Computed values

With r²SCAN+rVV10, we obtain for CuMnP2S6 (C2, #5) a CBM effective mass of 1.60 m_e.
Calculations on K2GeCl4F2 (C2/m) with r2SCAN meta-GGA yield a CBM effective mass of 0.79 m_e.
With r2SCAN meta-GGA, we obtain for CrAl (Fd-3m, #227) a CBM effective mass of 1.70 m_e.
Calculations on K2HfTe3O12 (R-3m, #166) with r2SCAN meta-GGA yield a CBM effective mass of 0.43 m_e.
Calculations on C10H8BrN (P21/c) with r²SCAN+rVV10 yield a CBM effective mass of 2.40 m_e.
With r2SCAN meta-GGA, we obtain for Bi2PdZrO6 (C2) a CBM effective mass of 1.10 m_e.
Calculations on Ba4InTaO8 (Cmmm, #65) with r2SCAN meta-GGA yield a CBM effective mass of 0.58 m_e.
With r²SCAN+rVV10, we obtain for K2TlInCl6 (R3) a CBM effective mass of 0.76 m_e.
With r2SCAN meta-GGA, we obtain for Bi2CuNbO6 (P21/c, #14) a CBM effective mass of 0.74 m_e.
Calculations on GaCmTeO6 (P-31c) with r2SCAN meta-GGA yield a CBM effective mass of 0.45 m_e.
With r²SCAN+rVV10, we obtain for 2H-WS2 (P63/mmc) a CBM effective mass of 0.61 m_e.
With r²SCAN+U+rVV10, we obtain for V3TeI4Cl3 (Cm, #8) a CBM effective mass of 4.10 m_e.